Simulation summary

We ran r²SCAN on TiCuRhGa (I-4m2) (on the lattice of TiIrRhGa) and found that its avg. NN distance r$_{NN}$ is 2.656 Å and its average nearest-neighbor distance at the 12-coordinate Cu site is 2.734 Å. When CdSiPSb (I2$_1$2$_1$2$_1$) (fixed CdSiPAs cell) is calculated with r²SCAN, the avg. NN distance r$_{NN}$ is 2.348 Å and the average nearest-neighbor distance at the 4-coordinate Sb site is 2.567 Å. We ran r²SCAN on Y2PtP (Amm2) (on the lattice of Ca2PtP) and found that its avg. NN distance r$_{NN}$ is 2.721 Å and its average nearest-neighbor distance at the 13-coordinate Y site is 3.330 Å. We ran PBEsol on Ni$_4$BC (P4/mmm) (fixed Ag$_4$BC cell) and found that its avg. NN distance r$_{NN}$ is 2.376 Å and its average nearest-neighbor distance at the 4-coordinate Ni site is 2.396 Å. We ran r²SCAN on NbTa$_2$ (Fd$\bar{3}$m) (fixed ZrTa$_2$ cell) and found that its avg. NN distance r$_{NN}$ is 2.936 Å and its average nearest-neighbor distance at the 16-coordinate Nb site is 3.291 Å. We ran r2SCAN+D3(BJ) on monoclinic InSe (strained +1.12% in shear between [010] and [100]) and found that its avg. NN distance r$_{NN}$ is 2.678 Å, its minimum first-shell coordination distance d$_{min}$ of Se is 2.678 Å and its longest center-to-vertex distance in the Se coordination polyhedron is 2.686 Å. We ran r²SCAN on CsRb$_3$K$_2$As$_2$ (P3m1) (uniaxial [0001] strain of +2%, laterally clamped) and found that its avg. NN distance r$_{NN}$ is 3.557 Å, its minimum first-shell coordination distance d$_{min}$ of As is 3.407 Å and its longest center-to-vertex distance in the As coordination polyhedron is 3.905 Å. When CoNiCuSn2 (P3m1) (+2% biaxial strain in the (11-20) plane, other dimensions held) is calculated with r²SCAN, the avg. NN distance r$_{NN}$ is 2.547 Å, the minimum first-shell coordination distance d$_{min}$ of Cu is 2.610 Å and the longest center-to-vertex distance in the Cu coordination polyhedron is 2.970 Å. When Bi2OS2 (P4/nmm) (+3% biaxial strain in the (110) plane, other dimensions held) is calculated with HSE06+D3, the avg. NN distance r$_{NN}$ is 2.500 Å, the minimum first-shell coordination distance d$_{min}$ of S is 2.502 Å and the longest center-to-vertex distance in the S coordination polyhedron is 2.888 Å. When MgAg$_2$SnSe$_4$ (P$\bar{4}$2m) (uniaxial [001] strain of +3%, laterally clamped) is calculated with r²SCAN, the avg. NN distance r$_{NN}$ is 2.610 Å, the minimum first-shell coordination distance d$_{min}$ of Ag is 2.684 Å and the longest center-to-vertex distance in the Ag coordination polyhedron is 2.684 Å. When Nb$_2$Pd (I4/mcm) ((001) biaxial strain, ε$_∥$ = -2.4%, ε$_⊥$ = 0) is calculated with r²SCAN, the avg. NN distance r$_{NN}$ is 2.607 Å, the minimum first-shell coordination distance d$_{min}$ of Pd is 2.576 Å and the longest center-to-vertex distance in the Pd coordination polyhedron is 2.699 Å. We ran HSE06 on OsP4 (C2221) (on the lattice of FeP4) and found that its avg. NN distance r$_{NN}$ is 2.141 Å and its average nearest-neighbor distance at the 6-coordinate Os site is 2.281 Å. When Cu2ZnSnSe3S (Cm) (on the lattice of Cu2CdSnSe3S) is calculated with r²SCAN, the avg. NN distance r$_{NN}$ is 2.412 Å and the average nearest-neighbor distance at the 4-coordinate Zn site is 2.499 Å. We ran r²SCAN on Sb$_2$ScAlO$_6$ (R3m) (strained +2.25% in shear between [1$\bar{1}$00] and [0001]) and found that its avg. NN distance r$_{NN}$ is 1.954 Å, its minimum first-shell coordination distance d$_{min}$ of Sc is 1.994 Å and its longest center-to-vertex distance in the Sc coordination polyhedron is 2.299 Å. We ran r²SCAN on Sr$_2$IrPtIn$_4$ (Amm2) (fixed Sr$_2$CoIrIn$_4$ cell) and found that its avg. NN distance r$_{NN}$ is 2.847 Å and its average nearest-neighbor distance at the 9-coordinate Pt site is 2.932 Å. We ran r²SCAN on Ca2SbI (R-3m) (on the lattice of Pb2SbI) and found that its avg. NN distance r$_{NN}$ is 3.222 Å and its average nearest-neighbor distance at the 6-coordinate Ca site is 3.332 Å. We ran r²SCAN on HfCoP (P$\bar{6}$2m) (fixed NbCoP cell) and found that its avg. NN distance r$_{NN}$ is 2.380 Å and its average nearest-neighbor distance at the 15-coordinate Hf site is 2.811 Å. We ran r²SCAN on LuYTa2O8 (P2) (on the lattice of LaYTa2O8) and found that its avg. NN distance r$_{NN}$ is 1.998 Å and its average nearest-neighbor distance at the 8-coordinate Lu site is 2.447 Å. When Ni$_6$Cu$_2$C (Fm$\bar{3}$m) (fixed Ni$_6$Zn$_2$C cell) is calculated with r²SCAN, the avg. NN distance r$_{NN}$ is 2.013 Å and the average nearest-neighbor distance at the 12-coordinate Cu site is 2.555 Å. When KBrCl$_2$ (R$\bar{3}$m) (strained +4.5% in shear between [1$\bar{1}$00] and [0001]) is calculated with r²SCAN, the avg. NN distance r$_{NN}$ is 2.599 Å, the minimum first-shell coordination distance d$_{min}$ of Cl is 2.411 Å and the longest center-to-vertex distance in the Cl coordination polyhedron is 2.411 Å. We ran HSE06 on RbCu$_2$VS$_4$ (Ama2) (strained +2.25% in shear between [100] and [010]) and found that its avg. NN distance r$_{NN}$ is 2.354 Å and its minimum first-shell coordination distance d$_{min}$ of Rb is 3.447 Å. When NaS (P$\bar{1}$) (fixed NaSe cell) is calculated with r²SCAN, the avg. NN distance r$_{NN}$ is 2.526 Å and the average distance from the S site to its first coordination shell is 2.156 Å. When Mg2HgZn2Te5 (R3m) (+6.75% shear strain between [0001] and [11-20]) is calculated with HSE06, the avg. NN distance r$_{NN}$ is 2.723 Å, the minimum first-shell coordination distance d$_{min}$ of Te is 2.665 Å and the longest center-to-vertex distance in the Te coordination polyhedron is 2.823 Å. We ran HSE06 on Ag$_2$CdZrS$_4$ (I$\bar{4}$2m) ((100) biaxial strain, ε$_∥$ = -1.5%, ε$_⊥$ = 0) and found that its avg. NN distance r$_{NN}$ is 2.457 Å, its minimum first-shell coordination distance d$_{min}$ of S is 2.409 Å and its longest center-to-vertex distance in the S coordination polyhedron is 2.540 Å. We ran r²SCAN on wurtzite InN (strained +1.8% in shear between [1$\bar{1}$00] and [11$\bar{2}$0]) and found that its avg. NN distance r$_{NN}$ is 2.162 Å, its minimum first-shell coordination distance d$_{min}$ of N is 2.162 Å and its longest center-to-vertex distance in the N coordination polyhedron is 2.173 Å. We ran r²SCAN on rock-salt InP (Fm-3m) (-2.25% uniaxial strain along [111], other dimensions held) and found that its avg. NN distance r$_{NN}$ is 2.727 Å, its minimum first-shell coordination distance d$_{min}$ of In is 2.727 Å and its longest center-to-vertex distance in the In coordination polyhedron is 2.727 Å. When C40 CrSi2 (P6222) (+4.5% uniaxial strain along [11-20], other dimensions held) is calculated with HSE06, the avg. NN distance r$_{NN}$ is 2.446 Å, the minimum first-shell coordination distance d$_{min}$ of Si is 2.433 Å and the longest center-to-vertex distance in the Si coordination polyhedron is 2.610 Å. We ran r²SCAN on Nb$_2$PtAu (P4/mmm) (fixed Nb$_2$PtNi cell) and found that its avg. NN distance r$_{NN}$ is 2.752 Å and its average nearest-neighbor distance at the 12-coordinate Au site is 2.779 Å. When TaNb2S6H3 (Cm) (on the lattice of TaNb2Se6H3) is calculated with r2SCAN+D3(BJ), the avg. NN distance r$_{NN}$ is 2.253 Å and the average nearest-neighbor distance at the 6-coordinate S site is 2.546 Å. We ran r²SCAN on WNbCN (Pmma) (on the lattice of TaNbCN) and found that its avg. NN distance r$_{NN}$ is 2.164 Å and its average nearest-neighbor distance at the 6-coordinate W site is 2.221 Å. When Hg$_4$S$_2$SeTe (C2/m) (fixed Pb$_4$S$_2$SeTe cell) is calculated with r²SCAN, the avg. NN distance r$_{NN}$ is 2.734 Å and the average nearest-neighbor distance at the 6-coordinate Hg site is 3.099 Å. We ran r²SCAN on LaGe (Pnma) (on the lattice of ZrGe) and found that its avg. NN distance r$_{NN}$ is 2.591 Å and its average nearest-neighbor distance at the 7-coordinate La site is 2.870 Å.